With DFT (r2SCAN), we obtain for Mg₈Pt₂Au (Immm) a plasma frequency ωp of 5.66 eV, a root-mean-square Fermi velocity of 8.46 ×10⁵ m/s, a ρ0λ product of 13.4 ×10⁻¹⁶ Ω m², an ωp,min of 4.76 eV, a largest principal plasma frequency of 6.31 eV and a ρ × λ (best axis) of 11.4 ×10⁻¹⁶ Ω m². With DFT (r2SCAN), we obtain for BaGdB12 (P4/mmm) a plasma frequency ωp of 3.44 eV, a root-mean-square Fermi velocity of 7.46 ×10⁵ m/s, a ρ0λ product of 32.1 ×10⁻¹⁶ Ω m², an ωp,min of 2.69 eV, a largest principal plasma frequency of 3.76 eV and a ρ × λ (best axis) of 26.9 ×10⁻¹⁶ Ω m².